Calculated properties

According to r2SCAN, RuErO4 (space group P2_1/c, No. 14) has an E_form of -2.3 eV per atom.

At the r2SCAN+rVV10 level, Cs2CoBr4 (space group Pnma) shows a ρ of 4.19 g/cm³, an energy above the lowest-energy combination of other phases of -11 meV per atom and a cohesion energy of 3.28 eV per atom.

At the r2SCAN level, HgCs2O2 (space group I4/mmm, No. 139) shows a ρ of 5.83 g/cm³, an energy above the lowest-energy combination of other phases of -238 meV per atom and a cohesion energy of 2.66 eV per atom.

At the a learned potential, on a structure that the potential relaxed and DFT didn't level, YBeVO4 (space group Cmcm) shows a volume after relaxation with a machine-learning interatomic potential instead of DFT of 10.19 A^3/atom, a formation energy from a machine-learning potential on its own relaxed structure without DFT relaxation of -3.119 eV per atom and a MLP-predicted formation energy with respect to competing phases for a structure relaxed by the MLP only, without DFT of 161 meV per atom.

At the r2SCAN level, SiAs2S5 (space group P2_1/c, No. 14) shows a net magnetic moment μ of 0.0 Bohr magnetons per atom.

At the r2SCAN level, Ga4Co3 (space group P4/mmm, No. 123) shows a mean atomic volume of 13 A^3/atom.

According to r2SCAN, silver metasilicate (space group Cmc2_1, No. 36) has an electronic part of the relative permittivity at the r²SCAN level of 4.28.

According to r2SCAN+rVV10, Ag4P3 (space group P-1) has a mean atomic volume of 18 A^3/atom.

According to r2SCAN+rVV10, HfSe (space group R-3m) (no spin) has a mean atomic volume of 25 A^3/atom.

According to r2SCAN, BeFeSi (space group P4/nmm, No. 129) has a ρ of 4.52 g/cm³, an energy above the lowest-energy combination of other phases of 211 meV per atom, a cohesion energy of 4.44 eV per atom and a N(E_F) of 0.26 per eV per atom. Experimentally, BeFeSi (Γ) has a density of 5.13 g/cm³.

According to r2SCAN, GaNi3Mn2 (space group Cmmm, No. 65) has a computed bandgap energy of 0.0 eV.

At the r2SCAN level, CrNi2Ir (space group Pmma) shows a net magnetic moment μ of 0.0 Bohr magnetons per atom.